{"formula": "interstitial hydrogen close to the interface of m-ZrO₂(001) with amorphous SiO₂", "case": "0.1 Å into the amorphous SiO2 from interface 1, bonded to 1 O at charge +1, bonded to 1 Si + 1 Zr at charge -1", "xc": "DFT (r2SCAN)", "remark": "one site in one model; one charge is only metastable; the H stays a proton, with its electrons on the stack's own atoms; a charge may be bound only by the small cell; the same calculation in HSE06 missed its lab check", "(+1/0) charge transition level above the VBM of monoclinic ZrO₂ [eV]": 4.48}